Computed values

Hf$_{3}$Cr$_{3}$AsP$_{2}$ (P$\bar{6}$2m) by MACE-MPA-0 (machine-learned potential) → G$_{VRH}$ 75.40 GPa, Hill Young's modulus E$_{H}$ 197.6 GPa, c$_{11}$ 275.2 GPa, c$_{12}$ 117.7 GPa, c$_{13}$ 145.4 GPa, c$_{33}$ 205.8 GPa
PbCd3Se2S2 (Cm) by DFT-HSE06 → G$_{VRH}$ 10.28 GPa, Hill Young's modulus E$_{H}$ 27.81 GPa, PbCd$_{3}$S$_{4}$–PbCd$_{3}$Se$_{4}$ mixing energy (Cm endmembers as reference) -11.94 meV per atom, ν$_{H}$ 0.352, longitudinal sound speed in the polycrystalline material 2.834 km s⁻¹, transverse wave speed c$_{T}$ in a polycrystalline solid 1.355 km s⁻¹
Sr$_{3}$AuIn$_{3}$Ge$_{2}$ (P$\bar{6}$2m) by PET-OMAD-S (machine-learned potential) → G$_{VRH}$ 32.67 GPa, Hill Young's modulus E$_{H}$ 79.92 GPa, c$_{11}$ 82.28 GPa, c$_{12}$ 23.76 GPa, c$_{13}$ 33.29 GPa, c$_{33}$ 89.52 GPa
Pb4SeTe3 (Cmmm) by GFN1-xTB (tight binding) → G$_{VRH}$ 48.84 GPa, Hill Young's modulus E$_{H}$ 125.3 GPa, ν$_{H}$ 0.283, longitudinal sound speed in the polycrystalline material 4.185 km s⁻¹, transverse wave speed c$_{T}$ in a polycrystalline solid 2.303 km s⁻¹, Debye temperature Θ$_{D}$ from the average sound velocity 248.5 K